{"formula": "YFeSi", "sg": "Pnma", "xc": "r²SCAN", "yttrium electric field gradient (V_zz) [×10²¹ V/m²]": 1.42, "asymmetry parameter η of the Y EFG tensor": 0.65, "iron electric field gradient (V_zz) [×10²¹ V/m²]": -3.41, "asymmetry parameter η of the Fe EFG tensor": 0.62, "silicon electric field gradient (V_zz) [×10²¹ V/m²]": 1.59, "asymmetry parameter η of the Si EFG tensor": 0.01}
{"formula": "C₁₈H₁₈Cl₂F₄N₂Pd", "sg": "P1̄", "xc": "r2SCAN+rVV10", "nitrogen electric field gradient (V_zz) [×10²¹ V/m²]": 3.18, "asymmetry parameter η of the N EFG tensor": 0.75, "magnitude of e²qQ/h at the N site [MHz]": 1.57, "highest N NQR frequency [MHz]": 1.47, "chlorine electric field gradient (V_zz) [×10²¹ V/m²]": 18.3, "asymmetry parameter η of the Cl EFG tensor": 0.15}
{"formula": "C₁₂H₁₆N₆NiO₂S₂", "sg": "P1̄", "xc": "r2SCAN+rVV10", "nickel electric field gradient (V_zz) [×10²¹ V/m²]": 4.28, "asymmetry parameter η of the Ni EFG tensor": 0.46, "magnitude of e²qQ/h at the Ni site [MHz]": 16.8, "highest Ni NQR frequency [MHz]": 8.69, "oxygen electric field gradient (V_zz) [×10²¹ V/m²]": -14.0, "asymmetry parameter η of the O EFG tensor": 0.64}
{"formula": "Pr₂TiO₅", "sg": "Pnma", "xc": "r²SCAN", "titanium electric field gradient (V_zz) [×10²¹ V/m²]": -5.37, "asymmetry parameter η of the Ti EFG tensor": 0.30, "magnitude of e²qQ/h at the Ti site [MHz]": 32.1, "highest Ti NQR frequency [MHz]": 6.81}
{"formula": "Li₂MgH₄", "sg": "Pbam", "xc": "r²SCAN", "lithium electric field gradient (V_zz) [×10²¹ V/m²]": 0.056, "asymmetry parameter η of the Li EFG tensor": 0.13, "magnitude of e²qQ/h at the Li site [MHz]": 0.054, "highest Li NQR frequency [MHz]": 0.027, "magnesium electric field gradient (V_zz) [×10²¹ V/m²]": 0.75, "asymmetry parameter η of the Mg EFG tensor": 0.35}
{"formula": "Ca₂BiHfO₆", "sg": "R3", "xc": "r²SCAN", "bismuth electric field gradient (V_zz) [×10²¹ V/m²]": 6.09, "asymmetry parameter η of the Bi EFG tensor": 0.00, "magnitude of e²qQ/h at the Bi site [MHz]": 62.1, "highest Bi NQR frequency [MHz]": 10.4, "hafnium electric field gradient (V_zz) [×10²¹ V/m²]": 4.93, "asymmetry parameter η of the Hf EFG tensor": 0.11}
{"formula": "SrAu2In5", "sg": "Immm", "xc": "r²SCAN", "strontium electric field gradient (V_zz) [×10²¹ V/m²]": 5.44, "asymmetry parameter η of the Sr EFG tensor": 0.06, "magnitude of e²qQ/h at the Sr site [MHz]": 40.1, "highest Sr NQR frequency [MHz]": 6.69}
{"formula": "TiFeCoNi", "sg": "Pmmm", "xc": "r²SCAN", "titanium electric field gradient (V_zz) [×10²¹ V/m²]": 0.40, "asymmetry parameter η of the Ti EFG tensor": 0.43, "magnitude of e²qQ/h at the Ti site [MHz]": 2.37, "highest Ti NQR frequency [MHz]": 0.498, "iron electric field gradient (V_zz) [×10²¹ V/m²]": 4.10, "asymmetry parameter η of the Fe EFG tensor": 0.39}
{"formula": "AgCu₃S₃", "sg": "R3̄", "xc": "r²SCAN", "sulfur electric field gradient (V_zz) [×10²¹ V/m²]": -3.21, "asymmetry parameter η of the S EFG tensor": 0.40, "magnitude of e²qQ/h at the S site [MHz]": 5.39, "highest S NQR frequency [MHz]": 2.77}
{"formula": "Sr2SnO2Se2", "sg": "C2/m", "xc": "r²SCAN", "strontium electric field gradient (V_zz) [×10²¹ V/m²]": 4.69, "asymmetry parameter η of the Sr EFG tensor": 0.69, "magnitude of e²qQ/h at the Sr site [MHz]": 34.6, "highest Sr NQR frequency [MHz]": 5.53, "tin electric field gradient (V_zz) [×10²¹ V/m²]": -23.8, "asymmetry parameter η of the Sn EFG tensor": 0.01}
{"formula": "Mn₃Ni₄Zn", "sg": "R3̄m", "xc": "r²SCAN", "zinc electric field gradient (V_zz) [×10²¹ V/m²]": 0.63, "asymmetry parameter η of the Zn EFG tensor": 0.00, "magnitude of e²qQ/h at the Zn site [MHz]": 1.86, "highest Zn NQR frequency [MHz]": 0.558}
{"formula": "NiPdSe₃", "sg": "P2₁/m", "xc": "r²SCAN", "nickel electric field gradient (V_zz) [×10²¹ V/m²]": 4.91, "asymmetry parameter η of the Ni EFG tensor": 0.28, "magnitude of e²qQ/h at the Ni site [MHz]": 19.2, "highest Ni NQR frequency [MHz]": 9.74}
{"formula": "K5CuPoO2", "sg": "P4/mmm", "xc": "r2SCAN+rVV10", "oxygen electric field gradient (V_zz) [×10²¹ V/m²]": 5.47, "asymmetry parameter η of the O EFG tensor": 0.00, "magnitude of e²qQ/h at the O site [MHz]": 3.39, "highest O NQR frequency [MHz]": 1.02}
{"formula": "CoPdAl₂", "sg": "P4/mmm", "xc": "r²SCAN", "cobalt electric field gradient (V_zz) [×10²¹ V/m²]": 0.92, "asymmetry parameter η of the Co EFG tensor": 0.00, "magnitude of e²qQ/h at the Co site [MHz]": 9.33, "highest Co NQR frequency [MHz]": 2.00, "palladium electric field gradient (V_zz) [×10²¹ V/m²]": -1.86, "asymmetry parameter η of the Pd EFG tensor": 0.00}
{"formula": "Ca₄RhZn", "sg": "C2/c", "xc": "r²SCAN", "rhodium electric field gradient (V_zz) [×10²¹ V/m²]": -10.5, "asymmetry parameter η of the Rh EFG tensor": 0.03, "zinc electric field gradient (V_zz) [×10²¹ V/m²]": -0.68, "asymmetry parameter η of the Zn EFG tensor": 0.54, "magnitude of e²qQ/h at the Zn site [MHz]": 2.01, "highest Zn NQR frequency [MHz]": 0.573}
{"formula": "Nb₂CoAu", "sg": "P4/mmm", "xc": "r²SCAN", "niobium electric field gradient (V_zz) [×10²¹ V/m²]": -2.27, "asymmetry parameter η of the Nb EFG tensor": 0.00, "magnitude of e²qQ/h at the Nb site [MHz]": 17.6, "highest Nb NQR frequency [MHz]": 2.93, "cobalt electric field gradient (V_zz) [×10²¹ V/m²]": -2.25, "asymmetry parameter η of the Co EFG tensor": 0.00}
{"formula": "CaPd₆Au₅", "sg": "Immm", "xc": "r²SCAN", "calcium electric field gradient (V_zz) [×10²¹ V/m²]": 1.20, "asymmetry parameter η of the Ca EFG tensor": 0.54, "magnitude of e²qQ/h at the Ca site [MHz]": 1.18, "highest Ca NQR frequency [MHz]": 0.245}
{"formula": "Zr₂Se₂S", "sg": "C2/c", "xc": "r²SCAN", "zirconium electric field gradient (V_zz) [×10²¹ V/m²]": 1.73, "asymmetry parameter η of the Zr EFG tensor": 0.32, "magnitude of e²qQ/h at the Zr site [MHz]": 7.36, "highest Zr NQR frequency [MHz]": 2.17, "sulfur electric field gradient (V_zz) [×10²¹ V/m²]": -1.17, "asymmetry parameter η of the S EFG tensor": 0.16}
{"formula": "FeCoGe4", "sg": "Cmmm", "xc": "r²SCAN", "iron electric field gradient (V_zz) [×10²¹ V/m²]": 0.86, "asymmetry parameter η of the Fe EFG tensor": 0.19, "cobalt electric field gradient (V_zz) [×10²¹ V/m²]": 5.38, "asymmetry parameter η of the Co EFG tensor": 0.09, "magnitude of e²qQ/h at the Co site [MHz]": 54.6, "highest Co NQR frequency [MHz]": 11.7}
{"formula": "OsSe2Cl12", "sg": "Fdd2", "xc": "r2SCAN+rVV10", "selenium electric field gradient (V_zz) [×10²¹ V/m²]": -15.2, "asymmetry parameter η of the Se EFG tensor": 0.13}
{"formula": "GeSi2S6", "sg": "C2/c", "xc": "r²SCAN", "germanium electric field gradient (V_zz) [×10²¹ V/m²]": -1.88, "asymmetry parameter η of the Ge EFG tensor": 0.10, "magnitude of e²qQ/h at the Ge site [MHz]": 8.92, "highest Ge NQR frequency [MHz]": 1.48, "silicon electric field gradient (V_zz) [×10²¹ V/m²]": -1.20, "asymmetry parameter η of the Si EFG tensor": 0.81}
{"formula": "MgTiNi₂Sb₂", "sg": "I4̄2d", "xc": "r²SCAN", "antimony electric field gradient (V_zz) [×10²¹ V/m²]": -3.54, "asymmetry parameter η of the Sb EFG tensor": 0.65, "magnitude of e²qQ/h at the Sb site [MHz]": 46.5, "highest Sb NQR frequency [MHz]": 13.0}
{"formula": "La₃PdIn₅", "sg": "P6̄2m", "xc": "r²SCAN", "lanthanum electric field gradient (V_zz) [×10²¹ V/m²]": -6.40, "asymmetry parameter η of the La EFG tensor": 0.13, "magnitude of e²qQ/h at the La site [MHz]": 31.9, "highest La NQR frequency [MHz]": 6.82, "palladium electric field gradient (V_zz) [×10²¹ V/m²]": -0.38, "asymmetry parameter η of the Pd EFG tensor": 0.00}
{"formula": "NaTlSO₄", "sg": "P31c", "xc": "r²SCAN", "sulfur electric field gradient (V_zz) [×10²¹ V/m²]": 0.45, "asymmetry parameter η of the S EFG tensor": 0.00, "magnitude of e²qQ/h at the S site [MHz]": 0.749, "highest S NQR frequency [MHz]": 0.374}